Simulation summary

crystal, space group, system, functional, electron-phonon coupling constant λ, electrons' mean free path at 300 K [nm]
Ag3Cu, Pm-3m, fixed PdAg3 cell, r²SCAN, 0.210, 29.20